First-principles data

When chervetite (Pb2V2O7) is calculated with DFT-r2SCAN, the electrons per atom (filled shells, Pb 6s) is 1.9, the band centre from the valence band top (filled shells, Pb 6s) is -4.95 eV, the electrons per atom (filled shells, Pb 6p) is 0.8, the band centre from the valence band top (filled shells, Pb 6p) is -3.12 eV, the electrons per atom (filled shells, V 3d) is 3.0 and the band centre from the valence band top (filled shells, V 3d) is -3.23 eV.